Computed values

Crystal & Symmetry & Method & Result \\
\hline
AlGa₄Zn₂ & R3̄m, #166 & r²SCAN & size of the Al NMR quadrupolar coupling C_Q 2.69 MHz; Al NQR frequency ν_NQR (highest line) 0.806 MHz \\
C₁₄H₁₈Br₂I₂N₂ & P1̄, #2 & r2SCAN+rVV10 & size of the Br NMR quadrupolar coupling C_Q 358 MHz; Br NQR frequency ν_NQR (highest line) 179 MHz \\
BiZnRb₂H & P2₁/m, #11 & r2SCAN+rVV10 & size of the Bi NMR quadrupolar coupling C_Q 288 MHz; Bi NQR frequency ν_NQR (highest line) 47.1 MHz; EFG tensor eigenvalue V_zz for H 0.61 ×10²¹ V/m²; H-site field-gradient asymmetry parameter 0.08; size of the H NMR quadrupolar coupling C_Q 0.042 MHz; H NQR frequency ν_NQR (highest line) 0.033 MHz \\
YAtBr₂ & C2/m, #12 & r2SCAN+rVV10 & size of the Br NMR quadrupolar coupling C_Q 71.5 MHz; Br NQR frequency ν_NQR (highest line) 36.1 MHz \\
NbZrO₄ & P2₁/c, #14 & r²SCAN & size of the Nb NMR quadrupolar coupling C_Q 37.6 MHz; Nb NQR frequency ν_NQR (highest line) 6.20 MHz \\
Al₂PdTi₃ & Cmmm, #65 & r²SCAN & size of the Al NMR quadrupolar coupling C_Q 7.77 MHz; Al NQR frequency ν_NQR (highest line) 2.33 MHz \\
TiMnTeO₆ & P3̄1c, #163 & r2SCAN+U & size of the Ti NMR quadrupolar coupling C_Q 17.1 MHz; Ti NQR frequency ν_NQR (highest line) 3.67 MHz; EFG tensor eigenvalue V_zz for Te 2.37 ×10²¹ V/m²; Te-site field-gradient asymmetry parameter 0.00; EFG tensor eigenvalue V_zz for O 9.47 ×10²¹ V/m²; O-site field-gradient asymmetry parameter 0.58 \\
Nb₂UCsO₈ & P3̄m1, #164 & r2SCAN+U & size of the Nb NMR quadrupolar coupling C_Q 3.02 MHz; Nb NQR frequency ν_NQR (highest line) 0.503 MHz \\